First-principles data

Formula  Space group  Functional  Conduction-band effective mass [m0]
In₂CuLiS₄  #82  r²SCAN  0.22
monoclinic PbSeO₄  -  r²SCAN  0.66
VNpSr₂O₆  #14  r²SCAN  5.80
PdLi₂O₃  #12  r²SCAN  1.50